r2SCAN+rVV10 predicts that the reaction C2H5* + H* → C2H6(g) (recombinative desorption) at an adatom and the nearest rest atom (N-C2H5 and Al-H) on otherwise H-covered AlN(0001)-2×2 with N adatoms (1.00 nm² cell) (remark: not checked against measurements) has a net reaction energy to the desorbed, separated products of 1.88 eV, a reaction energy with products still adsorbed of 1.43 eV and a desorption energy E$_{des}$ (gaseous product) of 0.45 eV.
HSE06 on r2SCAN geometries predicts that an In atom (bonded to 5 O; 3.43 Å from the defect) at interstitial H (charge -1; as a hydroxyl; nearest metals Ga at 2.5 Å, In at 2.7 Å, In at 2.8 Å, In at 3.0 Å and Ga at 3.0 Å) in amorphous In-Ga-Zn oxide (In:Ga:Zn = 2:3:1) (remark: such values missed their lab check, which had only other elements; a learned potential made the glass; it may ionize in a larger cell; metals trap two of the electrons, and in HSE06 such forms are almost never as stable as charge +1) has a C_Q(¹¹⁵In) of -219 MHz.
optB88-vdW//rev-vdW-DF2 gives the AlCl3/CoAl(110) adsorption system (Al/Co-terminated, precovered with 17.6 Co atoms nm⁻²) (surface cell area 0.91 nm²) (remark: the same calculation in rev-vdW-DF2 missed its lab check on clean surfaces; an adsorbed state may be short-lived; it may split as it lands) an adsorbate binding energy (negative = attractive) of -2.21 eV.
TASK predicts that an As vacancy near the interface of Al$_{2}$O$_{3}$ on As-terminated In$_{0.5}$Ga$_{0.5}$As(001) (6.8 Å into the In0.5Ga0.5As from interface 1, the upper As-terminated (001) face of In0.5Ga0.5As against Al2O3, at a site bonded to 2 Ga + 2 In) (remark: one site in one model; one charge is only metastable; includes a wider rearrangement of the stack; the same calculation in HSE06 missed its lab check) has an ε(-1/-2) − E$_{VBM}$, In$_{0.5}$Ga$_{0.5}$As of 1.01 eV.
r2SCAN+rVV10 gives the ligand transfer F* + Al(C2H5)3 → C2H5* + AlF(C2H5)2, which hands C2H5 to a top Zr atom (originally bonded to 6 F) on β-ZrF4(100) (1.54 nm² cell) a difference in zero-point energy between the transition state and the adsorbed state (TS minus adsorbed) of -0.02 eV, a ΔZPE of the transition state relative to the separated reactants of 0.02 eV and a zero-point energy correction to the pre-reaction adsorption energy of 0.03 eV.
harmonic transition-state theory on optB88-vdW//rev-vdW-DF2 predicts that the reaction Hf(MeCp)2(NH3)* → Hf(MeCp)(NH3)* + (MeCp)* on Hf/N-terminated HfN(100) (remark: the same calculation in rev-vdW-DF2 missed its lab check on barriers) has a log10 of the forward rate coefficient in s⁻¹ at 200 °C of 8.3, a log10 of the forward rate coefficient in s⁻¹ at 300 °C of 9.4, a log10 of the forward rate coefficient in s⁻¹ at 400 °C of 10.2 and a log10 of the reverse rate constant in s⁻¹ at 300 °C, per site at unit coverages of 1.0.
HSE06-D3(BJ)//r2SCAN+rVV10 predicts that the reaction Al* + F* + Htfac(g) → Al(tfac)* + HF(g) (tfac = trifluoroacetylacetonate) at a top Al atom (originally bonded to 6 F) on sixfold-coordinated site on the α-AlF$_{3}$ (01$\bar{1}$2) surface (1.92 nm² cell) (remark: not checked against measurements) has an energy of reaction for ligand uptake of -1.22 eV.
r2SCAN+rVV10 predicts that an orthorhombic (Pca2_1) Hf$_{0.5}$Zr$_{0.5}$O$_{2}$(001) ferroelectric capacitor with W(110) electrodes at zero bias (8 cation planes thick, ordered alloy, bcc W strained to fit the film, abrupt single-domain model, polarization counted from cubic fluorite, with 1/2 O added for each outermost cation at its top interface, polarized away from the top interface) (remark: not checked against measurements) has an E$_{⊥}$ in the film (normal to the film plane, negative if opposing P) of 2.2 MV/cm.